First-principles data

| Crystal | Space group | System | Theory | Remark | Result |
|---|---|---|---|---|---|
| TaNbO<sub>5</sub> | No. 6 | Cl substituting for O (next to 2 Ta), on 1 of 20 sublattice sites | r²SCAN | - | substitution energy 3.49 eV |
| Hf3SSe5 | P3m1 | neutral S vacancy, 36-atom cell | PBE+D3(BJ) | doubtful: the moment doesn't fit the electron count, so bands are partly filled on this k-mesh | net spin moment of the cell 1.758 μB; largest spin moment on one atom 0.197 μB |
| LaScNb<sub>2</sub>O<sub>8</sub> | No. 82 | neutral Nb-site vacancy (site 1 of 2), 24-atom supercell, referenced to the pure elements | PBEsol | doubtful: it includes the strain energy of another functional's geometry | defect formation energy 15.65 eV |
| ordered W<sub>0.5</sub>Mo<sub>0.5</sub>O<sub>3</sub> | No. 103 | Nb substituting for Mo, on 1 of 4 sublattice sites | PBE | - | substitution energy -0.74 eV |
| HfNbC<sub>2</sub> | No. 123 | (110) facet, 6.8 Å thick film | LDA | - | density of states within about 0.2 eV of the Fermi level 0.272 states/eV per atom |
| InGaAl2Sb4 | P-4m2 | - | PBE | - | lattice constant a 4.471 Å; lattice constant c 12.63 Å |
| Ta3Nb3CN5 | P4mm | - | r²SCAN | - | density of states within about 0.4 eV of the Fermi level 0.379 states/eV per atom |
| AgAl | No. 166 | (11-20) facet, 10.2 Å thick film | PBEsol | - | mean distance to the nearest neighbour 2.721 Å; distance between the film's outermost nuclei 8.631 Å; shortest distance between two atoms 2.687 Å |